Calculated properties

Within PBEsol, the tetragonal (P42/nmc) phase of HfO2 doped with Co on 9.38% of cation sites, with 4.69% of the O sites vacant for charge compensation (stress-free, one quasi-random Hf29Co3O61 cell) (remark: the same calculation in r2SCAN+rVV10 missed its lab check; the tetragonal cell is distorted, and is tetragonal only on average; the gap is narrow, which makes responses unsure) is found to have a mean static dielectric constant at fixed strain of 25.4, a lowest eigenvalue of the clamped static dielectric tensor of 22.5, an intermediate principal static dielectric constant (strain-clamped) of 25.8 and a largest principal static dielectric constant at fixed strain of 28.0.
Within scalar-relativistic ωB97M-V, an isolated pair of neutral C and Nb atoms (lowest electronic state found, head-on collision, by centre-of-mass energy) (remark: not checked against measurements) is found to have a distance of closest approach at 1000 eV of 0.3988 angstrom and a distance of closest approach at 3000 eV of 0.2541 angstrom.
a three-layer WS2/MoS2/WS2 vdW heterostack with stacking order AbA-BcB-CaC (lowest layer first) (sites lettered from the bottom, anions in capitals, strained to a common lattice) was studied in LDA (remark: not checked against measurements), where its calculated Eg equals 1.03 eV.
Within G₀W₀@r²SCAN + r²SCAN relaxation energies, a Cu substitutional on Ti (Cu_Ti) in tetragonal PbTiO3 in P4mm, #99 (remark: less sure for a partly filled d or f shell; the host's gap is unsure; a doubtful quasiparticle; not converged with the cell's size; not checked against measurements) is found to have a (2-/3-) charge transition level above the VBM of 3.06 eV.
the reaction TiCpCl3(g) + Si2Cl6(g) + 7 H2(g) → TiSi2(s) + 5/2 C2H4(g) + 9 HCl(g) was studied in optB88-vdW//rev-vdW-DF2 (remark: this method missed its lab check, putting depositions too far uphill), where its reaction energy from total electronic energies equals 8.11 eV, its Gibbs reaction energy at 200 °C, all gases at 1 bar each equals 6.21 eV, its Gibbs reaction energy at 300 °C, all gases at 1 bar each equals 5.76 eV and its Gibbs reaction energy at 400 °C, all gases at 1 bar each equals 5.32 eV.
the loss of one H atom from adsorbed CH3C(CH)CC(CH2)CH3 to the Ru(10-11) surface, leaving CH3C(CH)CC(CH)CH3* and H* was studied in rev-vdW-DF2 (remark: not checked against measurements), where its surface reaction energy ΔE, each adsorbate in its own cell equals -0.42 eV.
Within rev-vdW-DF2, the Ir(CF3C(O)CC(CF3)O)(CO)2 adsorbate on the Ir(111) slab is found to have a shortest iridium-iridium bond from adsorbate to surface of 2.56 angstrom, a shortest adsorbate-to-substrate C–Ir bond distance of 2.00 angstrom, a shortest adsorbate-to-substrate O–Ir bond distance of 2.06 angstrom, a longest Ir–C bond in the adsorbed species of 2.04 angstrom, a longest C–O bond in the adsorbed species of 1.37 angstrom and a d_Ir–O of the adsorbed species of 1.98 angstrom.
an O vacancy with added H and F near the interface of amorphous SiO2 on amorphous InGaZnO4 (model 2) (6.6 Å into the amorphous InGaZnO4 from interface 1) was studied in r2SCAN (remark: one site in one model; not checked against measurements), where its binding energy (positive if bound) relative to a free H atom and a free F atom (charge 0 before and after) equals 7.78 eV and its binding energy (positive if bound) relative to a free H atom and a free F atom (Fermi level at the CBM of amorphous InGaZnO4) equals 8.62 eV.
gaseous ZrF4(C2H4) (name: (ethylene)tetrafluorozirconium) was studied in ωB97X-D3(BJ), where its θ_max(F–Zr–F) equals 116 degrees.
Within r²SCAN-D4/SMD//B3LYP-D4, the aqueous oxidation of the Si-Si bond of SiH2-SiH2 in the ring SiH2(SiH2)3 (a cluster model of amorphous silicon) by peracetic acid (3 further explicit waters, etchant at 1 mol/L, multistep oxidation) (remark: this method missed its lab check; in ωB97M-V/SMD it lies below a neighboring minimum, so is no barrier from that side) is found to have a free energy of activation from the separated reactants to the first transition state at 25 °C (Si–O bond formation with 2 hydrogen transfers) of 58.9 kJ mol⁻¹.
Within rev-vdW-DF2, Al(acac)Cl2(ads) on IrAl(110) terminated by a mixed Al/Ir layer (acac: acetylacetonate) (remark: some starts fell apart, so it may be short-lived) is found to have a longest C–O bond in the adsorbed species of 1.49 angstrom and a longest Al–Cl bond in the adsorbed species of 2.16 angstrom.
Within ωB97M-V//ωB97X-D3(BJ), the reaction GeCl3(OH)(g) + e⁻ → GeCl3⁻(g) + OH(g) (remark: not checked against measurements) is found to have a thermodynamic threshold energy at 0 K of 0.24 eV.
polar orthorhombic (Pca21) HfO2 with La on 3.12% of the cation sites, Gd on 3.12% of the cation sites and compensating vacancies on 1.56% of the O sites (stress-free, one quasi-random Hf30LaGdO63 cell, single domain, axis 1 the long one and 3 along the polarization as counted from fluorite) was studied in r2SCAN (remark: not checked against measurements), where its d33 piezoelectric coefficient equals -2.0 pm/V, its d31 piezoelectric coefficient equals -3.2 pm/V, its d32 piezoelectric coefficient equals -2.4 pm/V, its d15 piezoelectric coefficient equals -3.4 pm/V, its d24 piezoelectric coefficient equals 6.3 pm/V and its d33,f of a substrate-clamped film along the c axis equals -3.66 pm/V.
loss of one H atom from adsorbed CH2CH to the surface, forming CH2C* and H*, on Al-terminated Al3Ti(110) was studied in RPBE//rev-vdW-DF2, where its activation barrier relative to the adsorbed reactant equals 0.44 eV.
Within LAK + Boltzmann transport with a constant mean free path, LaPt5 in P6/mmm, #191 (r2SCAN structure) (remark: the same calculation in r2SCAN missed its lab check; so anisotropic that a polycrystal's value can lie far from the mean) is found to have an apparent carrier concentration from the magnitude of the mean Hall coefficient at 295 K of 5.63 ×10²² cm⁻³ and a Hall mobility μH at 295 K per nanometer of mean free path of 1.02 cm² V⁻¹ s⁻¹.
Within HSE06, O on N's site in BN in F-43m (net spin 1 μB at charge 0 and 0 μB at charge -1) (remark: one charge is never the lowest (negative U); such energies were too low in their lab check) is found to have a vertical photoionization energy for electron emission from charge state -1 of 2.45 eV and an Eem^vert (h⁺ capture, initial q = -1) of 3.34 eV.
Within r²SCAN+rVV10, one H2 molecule in amorphous ZrO2 (at one cell's lowest site, centred 2.37 Å from the nearest atom of the undisturbed glass, closest contact H to O 2.31 Å) (remark: not checked against measurements; a learned potential made the glass; for the intact gas, which may also react with the glass) is found to have an energy of solution from the gas phase (negative if energetically favourable) of 0.05 eV and a change in zero-point energy on dissolution of 0.16 eV.
the Cr + Y system (two neutral atoms in free space) (lowest electronic state found, relative to the separate atoms) was studied in scalar-relativistic MP2 (remark: not checked against measurements), where its interaction energy ΔE_int at 1.8 Å equals 0.298 eV, its interaction energy ΔE_int at 2 Å equals 1.451 eV and its interaction energy ΔE_int at 2.2 Å equals 0.753 eV.
Within RPBE on r²SCAN+rVV10 geometries, single Sb atom on suspended h-BN monolayer with a tetravacancy centred on one N whose 6 edge atoms are each terminated by one H (remark: the same calculation in r2SCAN+rVV10 missed its lab check) is found to have an E_ads at the most favorable site, referenced to the isolated atom, positive for binding of -0.09 eV, a transition-state energy relative to the isolated atom, for passage through the sheet of 2.66 eV, an energy relative to an adatom on the pristine sheet at its deepest site of -0.02 eV and a saddle-point energy for permeation through the sheet, relative to an adatom on the pristine sheet of 2.54 eV.
Within harmonic transition-state theory on RPBE//rev-vdW-DF2, the reaction SiFN(CH3)2* → SiN(CH3)2* + F* on Si-terminated PtSi(011) (axes b < a < c) is found to have a base-10 logarithm of the forward reaction rate constant in s⁻¹ at 200 °C of 4.3, a base-10 logarithm of the forward reaction rate constant in s⁻¹ at 300 °C of 5.9, a base-10 logarithm of the forward reaction rate constant in s⁻¹ at 400 °C of 7.0 and a log10(k_rev/s⁻¹) at 300 °C, per site at unit coverages of 2.4.
The reaction Ta-N + H2O → Ta-OH + H-N of one molecule with one Ta-N bond in Ta3N5 in non-crystalline form (at one 2.06 Å bond picked for a low transition state, with the attacked Ta bonded to 6 N, and the leaving N to 3 Ta at angles of 103° and 119° to the bond) was studied in r²SCAN+rVV10 (remark: barely checked against measurements; a learned potential made the glass; other bonds change too; probably about 0.2 eV too low, to judge by coupled cluster on molecules; the search is unsure in glasses with a metal; includes the molecule's move from another atom, where it may react more easily; the attacked bond doesn't fully break), where its activation energy Ea from the lowest-energy pre-reaction state at the bond equals 0.35 eV.
Within rev-vdW-DF2, one Cu atom on free-standing monolayer 1H-TaS2 with two S vacancies, one in each face and as close as they can be (where it lands) (remark: the same calculation in r2SCAN+rVV10 missed its lab check) is found to have a normal distance to the central plane of the 2D layer of 1.78 angstrom.
Within r2SCAN, the rock-salt phase of Al0.67Sc0.33N containing 4.17 at.% Mg (cation basis) and 4.17 at.% O (anion basis) (stress-free, one quasi-random Al30Sc16Mg2N46O2 cell) (remark: not checked against measurements) is found to have a cell parameter a of 4.229 angstrom.
an O vacancy in amorphous In-Ga-Zn oxide (In:Ga:Zn = 5:1:3) (168-atom sample no. 6, Fermi level at the conduction band minimum, against ½O2) was studied in DD-PBE0 (remark: a learned potential made the glass; not checked against measurements), where its sum of the lowest formation energy and the long-range migration barrier, charge +2 equals 3.29 eV.
The reaction Si-H + H2O → Si-OH + H2 of one molecule with one Si-H bond in a-SiCN:H with 39 at.% H (modeled as Si36N22C28H54) (at one 1.49 Å bond picked as typical, with the attacked Si bonded to 1 H, 1 N and 2 C, and the leaving H to 1 Si, in the product) was studied in r²SCAN+rVV10 (remark: the glass is a bond-switching model), where its internuclear distance r between the attacked silicon and the oxygen of the attacking molecule equals 1.66 angstrom.
Within optB88-vdW//rev-vdW-DF2, the step Al(acac)_ad → Al_ad + acac_ad on the Ni(111) slab (acac: acetylacetonate) (remark: the same calculation in rev-vdW-DF2 missed its lab check) is found to have an activation barrier relative to the adsorbed reactant of 1.86 eV.
Within LAK on r²SCAN geometries, an O atom (bonded to 1 In and 2 Ga; 2.59 Å from the defect) at interstitial H (charge +1; as a hydroxyl; nearest metals Zn at 2.3 Å, Ga at 2.4 Å, In at 2.5 Å, In at 2.8 Å and Zn at 3.0 Å) in amorphous InGaZnO4 quenched at 3 K/ps (remark: such values missed their lab check; a learned potential made the glass; includes a lasting rearrangement of the glass) is found to have a C_Q (e²qQ/h) of ¹⁷O of 5.45 MHz.
loss of one H atom from adsorbed CH3NHCH2 to the surface, forming CH3NHCH* and H*, on Si-terminated CoSi2(111) was studied in optB88-vdW//rev-vdW-DF2 (remark: not checked against measurements), where its surface reaction energy ΔE, each adsorbate in its own cell equals 0.13 eV.
the silyl-transfer reaction BCl3 + SiHCl3 → BCl2SiCl3 + HCl in the gas phase was studied in transition-state theory with Eckart tunneling on ωB97M-V//ωB97X-D3(BJ) (remark: not checked against measurements), where its log₁₀ reaction probability per collision (100 °C, high-pressure limit) equals -32.2, its log₁₀ reaction probability per collision (200 °C, high-pressure limit) equals -26.5, its log₁₀ reaction probability per collision (300 °C, high-pressure limit) equals -22.7 and its log₁₀ reaction probability per collision (400 °C, high-pressure limit) equals -20.1.
The reaction Ru(chd)(CO)3 → Ru(chd)(CO)2* + CO (Ru(chd)(CO)3 = tricarbonyl(1,3-cyclohexadiene)ruthenium) on Si(100)-(2×1):H with one H per dimer atom (1.18 nm² cell, gas at 10 Pa) was studied in transition-state theory on HSE06-D3(BJ)//r²SCAN+rVV10 (remark: r2SCAN+rVV10 missed its lab check on sticking probabilities), where its log10 of the net rate per site in s⁻¹ at 150 °C, ignoring competing reactions equals -11.9, its log10 of the net rate per site in s⁻¹ at 250 °C, ignoring competing reactions equals -9.6, its log10 of the net rate per site in s⁻¹ at 350 °C, ignoring competing reactions equals -8.1 and its log10 of the net rate per site in s⁻¹ at 450 °C, ignoring competing reactions equals -6.9.
Within r²SCAN+rVV10, a free-standing (101) film of 5 cation layers cut from tetragonal (P42/nmc) Hf0.5Zr0.5O2 (indexed on a 3.6 × 3.6 × 5.2 Å cell, Hf and Zr in alternate planes, bare) (remark: not checked against measurements) is found to have an average bond length of 3-fold coordinated surface O of 2.23 angstrom, an average Bader charge on surface O atoms bonded to 3 cations of -1.34 e, an average bond length of 4-fold coordinated surface O of 2.20 angstrom and an average Bader charge on surface O atoms bonded to 4 cations of -1.33 e.
Within r²SCAN+rVV10, (Ca, Ta)-codoped w-GaN with Ca on 33.3% and Ta on 16.7% of cation sites (stress-free, one quasi-random Ga24Ca16Ta8N48 cell) (remark: the same calculation in HSE06 missed its lab check) is found to have a calculated Eg (counting any defect levels) of 1.31 eV.